{"formula": "Cu (001) coating on orthorhombic perovskite-structured YAlO₃ (100)", "xc": "r2SCAN+rVV10", "remark": "this method failed a lab check: a work of adhesion's change between two substrates", "ideal work of separation (W_sep) [J/m²]": 1.26, "work of adhesion (capped at twice the metal surface energy) [J/m²]": 1.26, "wetting angle [deg]": 112}
{"formula": "In₂O₃ (100) (Ia-3)/PtS (101) (P4₂/mmc) interface", "xc": "r2SCAN+rVV10", "separation work [J/m²]": 1.20, "d_min (film–substrate) [Å]": 1.97, "interface dipole potential step ΔV [eV]": 0.10}
{"formula": "B₆O (0001) (R-3m)/Si₂N₂O (110) (Cmc2₁) interface", "xc": "r2SCAN+rVV10", "separation work [J/m²]": 2.78, "d_min (film–substrate) [Å]": 1.50, "interface dipole potential step ΔV [eV]": 0.25}
{"formula": "Nb (110) (Im-3m)/BN (0001) (P6₃/mmc) interface", "xc": "r2SCAN+rVV10", "remark": "this method failed a lab check: work of separation", "separation work [J/m²]": 0.49}
{"formula": "Na₂Se (110) (Fm-3m)/Ag₂O (110) (Pn-3m) interface", "xc": "r2SCAN+rVV10", "separation work [J/m²]": 1.02, "d_min (film–substrate) [Å]": 2.48, "interface dipole potential step ΔV [eV]": -0.79}
{"formula": "Co₂Si (001) (Pnma)/TiSi (110) (Pnma) interface", "xc": "r2SCAN+rVV10", "separation work [J/m²]": 4.29, "d_min (film–substrate) [Å]": 2.13, "contact potential [eV]": 0.45}
{"formula": "Nb₃B₂ (111) (P4/mbm)/Pt₂Si (101) (I4/mmm) interface", "xc": "r2SCAN+rVV10", "separation work [J/m²]": 3.86, "d_min (film–substrate) [Å]": 2.09, "contact potential [eV]": -0.96}
{"formula": "bilayer NiTe", "xc": "r2SCAN+rVV10", "remark": "this method failed a lab check: work of separation", "interfacial work of separation [J/m²]": 0.603}
{"formula": "Ir(001) on ZnO(11−20) (wurtzite structure)", "xc": "r2SCAN+rVV10", "remark": "this method failed a lab check: a work of adhesion's change between two substrates", "ideal work of separation (W_sep) [J/m²]": 1.94, "work of adhesion (capped at twice the metal surface energy) [J/m²]": 1.94, "wetting angle [deg]": 117}
{"formula": "Si₃N₄ (10-10) (P31c)/Zr₃GeO₈ (101) (I-42m) interface", "xc": "r2SCAN+rVV10", "separation work [J/m²]": 2.57, "d_min (film–substrate) [Å]": 1.58, "interface dipole potential step ΔV [eV]": 0.73}
{"formula": "P4/mmm K2PdCl4(201) on P-4m2 AlInAs2(100) [zincblende (110)]", "xc": "r2SCAN+rVV10", "separation work [J/m²]": 0.36, "d_min (film–substrate) [Å]": 2.29, "interface dipole potential step ΔV [eV]": -1.25}
{"formula": "Fm-3m Co(110) on Cmcm La3TaO7(110)", "xc": "r2SCAN+rVV10", "remark": "this method failed a lab check: work of separation", "separation work [J/m²]": 1.72}
{"formula": "ScAlN₂ (010) (Pmc2₁) [wurtzite (10-10)]/CdAs₂O₆ (10-12) (P-31m) interface", "xc": "r2SCAN+rVV10", "separation work [J/m²]": 2.20, "d_min (film–substrate) [Å]": 1.79, "interface dipole potential step ΔV [eV]": -2.30}
{"formula": "TiO₂ (110) (P4₂/mnm)/AgI (110) (F-43m) interface", "xc": "r2SCAN+rVV10", "separation work [J/m²]": 0.42, "d_min (film–substrate) [Å]": 2.39, "interface dipole potential step ΔV [eV]": -0.33}
{"formula": "Ga(010) on TiSi(210) (FeB structure)", "xc": "r2SCAN+rVV10", "ideal work of separation (W_sep) [J/m²]": 2.09, "work of adhesion (capped at twice the metal surface energy) [J/m²]": 2.09, "wetting angle [deg]": 55, "interfacial distance [Å]": 1.87}
{"formula": "Pbcn W2C(101) on P63/mmc MnTe(0001)", "xc": "r2SCAN+rVV10", "remark": "this method failed a lab check: work of separation", "separation work [J/m²]": 2.03}
{"formula": "C2/m Y2Si2O7(110) on R-3m NaLuS2(0001)", "xc": "r2SCAN+rVV10", "separation work [J/m²]": 0.64, "d_min (film–substrate) [Å]": 2.13, "interface dipole potential step ΔV [eV]": 2.41}
{"formula": "Fm-3m CeO2(111) on R-3m Sr2NI(0001)", "xc": "r2SCAN+rVV10", "separation work [J/m²]": 0.23, "d_min (film–substrate) [Å]": 3.50, "interface dipole potential step ΔV [eV]": 0.36}
{"formula": "In (101) (I4/mmm)/ZnFe₂O₄ (111) (Fd-3m) interface", "xc": "r2SCAN+rVV10", "remark": "this method failed a lab check: work of separation", "separation work [J/m²]": 1.36}
{"formula": "RbTmO₂ (0001) (R-3m)/SrAgP (10-12) (P6₃/mmc) interface", "xc": "r2SCAN+rVV10", "separation work [J/m²]": 0.24, "d_min (film–substrate) [Å]": 3.57, "interface dipole potential step ΔV [eV]": -1.49}
{"formula": "Pb(001) on CoSi2(111) (fluorite structure)", "xc": "r2SCAN+rVV10", "ideal work of separation (W_sep) [J/m²]": 1.69, "work of adhesion (capped at twice the metal surface energy) [J/m²]": 0.93, "wetting angle [deg]": 0, "interfacial distance [Å]": 2.13}
{"formula": "R-3m Bi2Se3(0001) on P63/mmc MoS2(0001)", "xc": "r2SCAN+rVV10", "separation work [J/m²]": 0.26, "d_min (film–substrate) [Å]": 3.31, "interface dipole potential step ΔV [eV]": -0.05}
{"formula": "Cu (111) coating on MoSi-terminated A15-structured Mo₃Si (001)", "xc": "r2SCAN+rVV10", "ideal work of separation (W_sep) [J/m²]": 3.55, "work of adhesion (capped at twice the metal surface energy) [J/m²]": 3.55, "wetting angle [deg]": 24, "interfacial distance [Å]": 2.10}
{"formula": "P-3m1 ZrSe2(0001) on F-43m YPtSb(110)", "xc": "r2SCAN+rVV10", "separation work [J/m²]": 0.86, "d_min (film–substrate) [Å]": 2.63, "interface dipole potential step ΔV [eV]": 1.51}
{"formula": "LiO (10-10) (P6₃/mmc)/Mg₂Si (111) (Fm-3m) interface", "xc": "r2SCAN+rVV10", "separation work [J/m²]": 1.40, "d_min (film–substrate) [Å]": 1.90, "interface dipole potential step ΔV [eV]": -0.21}
{"formula": "LiGa (110) (Fd-3m)/ScVO₄ (100) (I4₁/amd) interface", "xc": "r2SCAN+rVV10", "remark": "this method failed a lab check: work of separation", "separation work [J/m²]": 1.03}
{"formula": "Cd₂GeAs₄ (100) (Pnma)/Sb₂Te₃ (0001) (R-3m) interface", "xc": "r2SCAN+rVV10", "separation work [J/m²]": 0.35, "d_min (film–substrate) [Å]": 2.70, "interface dipole potential step ΔV [eV]": 0.50}
{"formula": "NbAu₂ (11-20) (P6/mmm)/Cu₂CdSiTe₄ (001) (I-42m) interface", "xc": "r2SCAN+rVV10", "remark": "this method failed a lab check: work of separation", "separation work [J/m²]": 1.48}
{"formula": "Ca(111) on VSi-ended V3Si(001) (A15 structure)", "xc": "r2SCAN+rVV10", "ideal work of separation (W_sep) [J/m²]": 2.47, "interfacial distance [Å]": 2.46}
{"formula": "SrMnO₃ (100) (Pm-3m)/BN (100) (F-43m) interface", "xc": "r2SCAN+rVV10", "separation work [J/m²]": 4.35, "d_min (film–substrate) [Å]": 1.36, "interface dipole potential step ΔV [eV]": 1.34}
{"formula": "MoP (10-11) (P-6m2)/TiO₂ (100) (P4₂/mnm) interface", "xc": "r2SCAN+rVV10", "remark": "this method failed a lab check: work of separation", "separation work [J/m²]": 1.28}
{"formula": "RuAl (110) coating on B-terminated aluminium diboride-structured YB₂ (0001)", "xc": "r2SCAN+rVV10", "ideal work of separation (W_sep) [J/m²]": 5.57, "work of adhesion (capped at twice the metal surface energy) [J/m²]": 5.40, "wetting angle [deg]": 0, "interfacial distance [Å]": 1.68}